Computed values

formula; space group; method; unit-cell parameter a [angstrom]; c lattice constant [angstrom]
trigonal Ba6 Pt1 Sb2; P31m; r2SCAN meta-GGA; 9.150; 4.957